First-principles data

TlPbMn2SeBr5 (space group Amm2), wavelength: 193 by HSE06 => refractive index n at 193 nm from the HSE06 band structure 2.07, birefringence Δn (λ = 193 nm, HSE06 bands) 0.198